Simulation summary

HSE06+D3(BJ) predicts that W2SnS3Se3 (Cm) (-0.8% biaxial strain in the (001) plane) has a computed band-gap energy of 0.95 eV. In the lab, CuAu3 (ordered L1_2, Pm-3m) shows a band gap of 0 eV (metallic, no gap). HSE06 gives CuAu3 (P4/mmm) a computed band-gap energy of 0.00 eV.